HSE06 gives LaCu2SnSb (space group No. 129) (remark: doubtful: it includes the strain energy of another functional's geometry) a ΔH_f of -0.67 eV per atom.
r2SCAN+rVV10 gives substitutional Pd on the Ni site (next to 3 Al, 1 Cu, 3 Ni and 4 Ti) in Ti2Ni3CuAl2 (space group No. 156) (1/12 substitution) a substitutional energy of -0.04 eV.
r2SCAN+SOC predicts that Zr12C6AsP2Se3 (space group No. 189) has an average volume per atom of 16.3 A^3/atom.
HLE16 predicts that In2GaAlSe6 (space group C2/c) (remark: doubtful) has a mean clamped-ion dielectric constant of 5.984 and a n_avg (long-wavelength limit, mean over directions) of 2.446.
PBEsol predicts that the (11-20) surface of In2Ga2N3As (space group R3m) (5.3 Å film) has a calculated smallest valence-to-conduction band gap at the same k-point of 0.480 eV.
r2SCAN gives a neutral As interstitial in Al4PAs3 (space group Pm) (32-atom cell) a largest atomic shift in the host crystal of 1.277 angstrom.
r2SCAN predicts that the (10-10) surface of SrPdIn (space group P-62m) (19.6 Å film) has a nearest-neighbor distance averaged over all atoms of 2.946 angstrom, a separation of the film's two opposite outermost atomic planes of 18.59 angstrom and a shortest nearest-neighbor distance of 2.737 angstrom.
r2SCAN+rVV10 gives a neutral Te interstitial in W2TiMoTe8 (space group Pmm2) (24-atom cell) a density of states N(E) averaged over approximately E_F ± 0.4 eV of 0.244 states/eV per atom.
PBEsol predicts that the (010) surface of MgCdHgS3 (space group Imm2) (6.2 Å film) has an ionization potential of 5.73 eV.
r2SCAN predicts that Ca substituting for Mg in MgNiIn5 (space group P4/mmm) (1 in 4) has a density of states N(E) averaged over approximately E_F ± 0.4 eV of 0.401 states/eV per atom.
PBEsol gives CuAg3 (space group No. 194) a ΔH_f of 0.08 eV per atom.
HSE06 gives substitutional Te on the S site (site 1 of 4) in K4PdP2S8 (space group No. 2) (with 6.25% tellurium) a calculated largest gap near E_F of 2.568 eV and a calculated E_gap (HOMO-LUMO) of 2.568 eV.
HSE06 predicts that In4Ga4Te7I (space group No. 1) (intermediate pair configuration) (remark: doubtful: it includes the strain energy of another functional's geometry) has a pair association energy (negative favors association) of 0.420 eV.
PBEsol gives Ga substituting for Al (next to 2 Co and 6 Fe) in FeCoAl2 (space group Pmma) (1 in 16) a density of states N(E) averaged over approximately E_F ± 0.4 eV of 0.756 states/eV per atom, a spin polarization P close to the Fermi level of -35.96 %, a net spin magnetisation per cell of 3.813 Bohr magnetons and a highest spin magnetic moment among all atomic sites of 0.748 Bohr magnetons.
PBEsol gives Mg2CdZn5O8 (space group No. 6) a ΔH_f of -1.71 eV per atom.
r2SCAN gives IrCoNiAl3 (010) (space group No. 38) (6.2 Å thick layer) a work function of 4.84 eV.
PBEsol predicts that a 2D sheet of W5S7Se3 (remark: doubtful) has an ionization potential of 5.44 eV.
HSE06 predicts that BaMgSi (010) (space group No. 62) (11.9 Å thick layer) has a calculated bandgap of 0.40 eV.
r2SCAN+D3(BJ) predicts that a 2D sheet of GaAlSeS (space group No. 164) (1-layer-thick film) (remark: doubtful) has an ionization potential of 5.81 eV.
PET-OMAD-S (machine-learned potential) gives Cd substituting for Ge in Ti5Ge3 (space group P63/mcm) (1 in 12) a substitutional energy of 2.65 eV.
LDA gives In2GaAl2As5 (space group No. 5) (remark: doubtful: it includes the strain energy of another functional's geometry) a ΔH_f of -0.33 eV per atom.
HISS predicts that ThIrBi (110) (space group No. 216) (12.0 Å thick layer) has an ionization potential of 3.72 eV.
r2SCAN gives Mg3Ru (space group No. 139) a density of states N(E) averaged over approximately E_F ± 0.4 eV of 0.541 states/eV per atom.
HSE06 gives substitutional Li on the Ag site in SrAg2Al5 (space group No. 71) (1/8 substitution) a density of states N(E) averaged over approximately E_F ± 0.4 eV of 0.254 states/eV per atom.